First-principles data

[r2SCAN+rVV10, against HSE06's band edges] β-silver aluminum oxide, Be(Al) center: defect's acceptor level, above the valence-band top = 1.19 eV, defect's deepest level, from the nearer band edge = 1.19 eV
[r2SCAN, against HSE06's band edges] AgZn2InS4 (Pmn21), Na on Zn's site: defect's acceptor level, above the valence-band top = 0.16 eV, defect's deepest level, from the nearer band edge = 0.16 eV
[r2SCAN+rVV10, against HSE06's band edges] InGa2Te3 (C2/m, No. 12), Cd(In) center: defect's acceptor level, above the valence-band top = 0.11 eV, defect's deepest level, from the nearer band edge = 0.11 eV
[r2SCAN, against HSE06's band edges] RbZn3GaS5 (C2/c, No. 15), P(S) center: defect's acceptor level, above the valence-band top = 1.31 eV, defect's deepest level, from the nearer band edge = 1.31 eV, defect's classical barrier to capture = 1.96 eV
[r2SCAN+rVV10, against HSE06's band edges] Zn4CrON4 (I-4), Li on Zn's site: defect's acceptor level, above the valence-band top = 0.24 eV, defect's deepest level, from the nearer band edge = 0.24 eV
[r2SCAN+rVV10, against HSE06's band edges] Cd2Zn2PSe2Br (Pc), Li on Zn's site: defect's acceptor level, above the valence-band top = 0.88 eV, defect's deepest level, from the nearer band edge = 0.88 eV
[r2SCAN, against HSE06's band edges] Na2TlVO4 (I-42m, No. 121), N(O) center: defect's acceptor level, above the valence-band top = 1.63 eV, defect's deepest level, from the nearer band edge = 1.63 eV, defect's classical barrier to capture = 1.06 eV
[r2SCAN, against HSE06's band edges] Be3N2 (P63/mmc), Li on Be's site (remark: with a trapped carrier that spread in a larger cell): defect's acceptor level, above the valence-band top = 0.35 eV, defect's deepest level, from the nearer band edge = 0.35 eV
[r2SCAN+rVV10, against HSE06's band edges] Cs2CdTe2 (Ibam), Li on Cd's site: defect's acceptor level, above the valence-band top = 0.79 eV, defect's deepest level, from the nearer band edge = 0.79 eV
[r2SCAN+rVV10, against HSE06's band edges] ordered Ga0.5Al0.5Te (Cm, No. 8), Si(Te) center: defect's acceptor level, above the valence-band top = 0.85 eV, defect's deepest level, from the nearer band edge = 0.85 eV
[r2SCAN, against HSE06's band edges] Sr3SnTe4 (Cmmm, No. 65), Na(Sr) center: defect's acceptor level, above the valence-band top = 0.28 eV, defect's deepest level, from the nearer band edge = 0.28 eV, peak energy of the acceptor's emission = 1.76 eV, defect's classical barrier to capture = 2.41 eV
[a hydrogen-like model (on r2SCAN+rVV10's band mass)] antifluorite beryllium carbide, Li(Be) center (remark: a hydrogen-like estimate): defect's acceptor level, above the valence-band top = 0.05 eV, defect's deepest level, from the nearer band edge = 0.05 eV